Simulation summary

Re$_{5}$As$_{4}$ [#87] by AM05 => V/N 16.5 Å3/atom
GaBCO, sheet by DFT-HSE06 (remark: doubtful) => electron affinity χ 4.13 eV
Si$_{2}$GeSn [#6], (010) biaxial strain, ε$_{∥}$ = +4.5%, ε$_{⊥}$ = 0 by GFN1-xTB (tight binding) => strain-induced change in total energy 31.37 meV per atom, average in-plane stress (tensile positive) 3.830 GPa
NiPSe3 [R3], +1.5% biaxial strain in the (0001) plane by rev-vdW-DF2 (remark: doubtful: the gap is so narrow that the bands may be inverted) => m$_{e}$* 0.59 m0
MoSSe, sheet by DFT-PBE => electron affinity χ 4.09 eV
CsCl-type ZnTi, orthorhombic Pmma input geometry by MACE-MPA-0 (machine-learned potential) => bulk modulus B$_{0}$ 108 GPa
rock-salt zirconium(III) nitride [#225] by PET-OMAD-S (machine-learned potential) => heat of formation -1.97 eV per atom [experiment: formation enthalpy = -368.4 kJ/mol, or -1.909 eV/atom (298 K)]
Ag2HgSiTe4 [I-42m] by DFT-r2SCAN => V/N 31.6 Å3/atom